First-principles data

Si(110), with one H on each top Si atom versus amorphous SiO2 with 4.1 OH per nm², initial uptake of SnCl4 with no inhibitor, precursor gas at 10 Pa | transition-state theory on rev-vdW-DF2//r2SCAN+rVV10 (no better than guessing on published processes) (remark: this method missed its lab check on sticking probabilities; first steps on ideal surfaces, not a film's selectivity; one patch of a glass that a learned potential made; the limits are for a further step that takes 1 s or no time; the slab has a lower form; this approach missed its lab check on selectivity; uptake on SiO2 may be too low) | lower limit of log10 of the uptake rate on H-terminated Si(110) over that on SiO2 (250 °C) -12.0 | lower limit of log10 of the uptake rate on H-terminated Si(110) over that on SiO2 (400 °C) -9.2 | lower limit of log10 of the uptake rate on H-terminated Si(110) over that on SiO2 (550 °C) -7.4 | upper limit of log10 of the uptake rate on H-terminated Si(110) over that on SiO2 (250 °C) -7.8 | upper limit of log10 of the uptake rate on H-terminated Si(110) over that on SiO2 (400 °C) -5.9 | upper limit of log10 of the uptake rate on H-terminated Si(110) over that on SiO2 (550 °C) -4.7